Task: estimate the GGA-PBEsol result for the Σ3 (55-1)/(117)[1-10] asymmetric tilt grain boundary in fcc Cu (remark: the same calculation in r2SCAN missed its lab check).
Answer: grain boundary energy 0.574 J/m²